Computed values

When PdNi2Ge2(001) surface [P4/nmm] is calculated with the study of adsorption in HSE06 (starting from r2SCAN's structures), the CO adsorption energy (HSE06) is -0.02 eV.
When the (100) surface plane of lanthanum(III) selenide (La2Se3) [Pnma] (slab: large) is calculated with the study of adsorption in HSE06 (starting from r2SCAN+rVV10's structures), the CO adsorption energy (HSE06) is -0.31 eV.
When chalcopyrite copper iron sulfide(100) surface (slab: large) is calculated with the study of adsorption in HSE06 (starting from r2SCAN's structures), the CO adsorption energy (HSE06) is -0.47 eV.
We ran the study of adsorption in HSE06 (starting from r2SCAN's structures) on Al3Pt(021) surface [Cmcm] and found that its CO adsorption energy (HSE06) is -0.49 eV.
We ran the study of adsorption in HSE06 (starting from r2SCAN+rVV10's structures) on ThPd2La4Te8(10-1) surface [P2] and found that its CO adsorption energy (HSE06) is -0.94 eV.
We ran the study of adsorption in HSE06 (starting from r2SCAN+rVV10's structures) on ordered W8.5Mo1.5S19(010) surface [Imm2] (slab: large) and found that its CO adsorption energy (HSE06) is -0.84 eV.
We ran the study of adsorption in HSE06 (starting from r2SCAN+rVV10's structures) on Ca2SrGeI2(103) surface [F222] and found that its CO adsorption energy (HSE06) is -0.61 eV.
We ran the study of adsorption in HSE06 (starting from r2SCAN+rVV10's structures) on the (102) surface of Ac2MgHfTe6 [P21/c] and found that its CO adsorption energy (HSE06) is -0.75 eV.
We ran the study of adsorption in HSE06 (starting from r2SCAN+rVV10's structures) on the (01-12) surface of LiSc2PSe2 [P-3m1] (slab: large) and found that its CO adsorption energy (HSE06) is -0.49 eV.
We ran the study of adsorption in HSE06 (starting from r2SCAN's structures) on CoZn3Se4(102) surface [I-42m] (slab: large) and found that its CO adsorption energy (HSE06) is -0.70 eV.
When CuBi2LaO4Br2(001) surface [I-4m2] (slab: large) is calculated with the study of adsorption in HSE06 (starting from r2SCAN's structures), the CO adsorption energy (HSE06) is -0.77 eV.
We ran the study of adsorption in HSE06 (starting from r2SCAN's structures) on the (100) surface of Cu2BeSiSe2S2 [C2] (slab: large) and found that its CO adsorption energy (HSE06) is -0.76 eV.
When ReCuAgCl6(001) surface [P21] (slab: large) is calculated with the study of adsorption in HSE06 (starting from r2SCAN+rVV10's structures), the CO adsorption energy (HSE06) is -0.68 eV.
When the (131) surface plane of lithium iridate (Li2IrO3) [P21/m] (slab: large) is calculated with the study of adsorption in HSE06 (starting from r2SCAN's structures), the CO adsorption energy (HSE06) is -2.40 eV.
We ran the study of adsorption in HSE06 (starting from r2SCAN's structures) on HfAgSbSe4(100) surface [P4122] (slab: large) and found that its CO adsorption energy (HSE06) is -0.39 eV.
When the (0001) surface of Ga3Mo6N4 [P-6m2] is calculated with the study of adsorption in HSE06 (starting from r2SCAN's structures), the CO adsorption energy (HSE06) is -0.48 eV.
When the (01-18) surface of Ca3HfP2Se2 [R-3m] (slab: large) is calculated with the study of adsorption in HSE06 (starting from r2SCAN+rVV10's structures), the CO adsorption energy (HSE06) is -0.68 eV.
We ran the study of adsorption in HSE06 (starting from r2SCAN+rVV10's structures) on RhSiTe(100) surface [P21/c] (slab: large) and found that its CO adsorption energy (HSE06) is -1.27 eV.
When the (001) surface plane of palladium(II) fluoride (PdF2) [Pbca] (slab: large) is calculated with the study of adsorption in HSE06 (starting from r2SCAN's structures), the CO adsorption energy (HSE06) is -0.08 eV.
When the (001) surface of HfTa2Au [P4/nmm] is calculated with the study of adsorption in HSE06 (starting from r2SCAN's structures), the CO adsorption energy (HSE06) is -0.70 eV.
We ran the study of adsorption in HSE06 (starting from r2SCAN's structures) on CuNaS(11-24) surface [P63/mmc] and found that its CO adsorption energy (HSE06) is -0.45 eV.
When the (121) surface of Ca2ZrSnN4 [P2/c] (slab: large) is calculated with the study of adsorption in HSE06 (starting from r2SCAN+D3's structures), the CO adsorption energy (HSE06) is -1.66 eV.
We ran the study of adsorption in HSE06 (starting from r2SCAN's structures) on Ta2CrBa2KO9(01-12) surface [P-3m1] (slab: large) and found that its CO adsorption energy (HSE06) is -0.33 eV.
When Ca3GeI2(010) surface [C2/m] is calculated with the study of adsorption in HSE06 (starting from r2SCAN+rVV10's structures), the CO adsorption energy (HSE06) is -1.78 eV.
We ran the study of adsorption in HSE06 (starting from r2SCAN's structures) on MgCuAgSiS4(110) surface [I-4] and found that its CO adsorption energy (HSE06) is -0.59 eV.
We ran the study of adsorption in HSE06 (starting from r2SCAN's structures) on the (001) surface of Ba2PdO3 [Immm] (slab: large) and found that its CO adsorption energy (HSE06) is -0.49 eV.
We ran the study of adsorption in HSE06 (starting from r2SCAN's structures) on ordered Ba0.5Sr0.5TiO3(101) surface [P4/mmm] and found that its CO adsorption energy (HSE06) is -0.28 eV.
We ran the study of adsorption in HSE06 (starting from r2SCAN+rVV10's structures) on CaSr2GeI2(001) surface [C2/m] (slab: large) and found that its CO adsorption energy (HSE06) is -0.51 eV.
When ZrPd2Ba4O8(001) surface [Immm] (slab: large) is calculated with the study of adsorption in HSE06 (starting from r2SCAN's structures), the CO adsorption energy (HSE06) is -0.67 eV.
We ran the study of adsorption in HSE06 (starting from r2SCAN's structures) on the (001) surface of LaYCu2O2Se2 [Pmma] (slab: large) and found that its CO adsorption energy (HSE06) is -0.73 eV.
When the (110) surface of Pd2SiSe4 [I4/m] (slab: large) is calculated with the study of adsorption in HSE06 (starting from r2SCAN's structures), the CO adsorption energy (HSE06) is -1.28 eV.
We ran the study of adsorption in HSE06 (starting from r2SCAN's structures) on Zn5BeP4(011) surface [Pmmn] and found that its CO adsorption energy (HSE06) is -0.46 eV.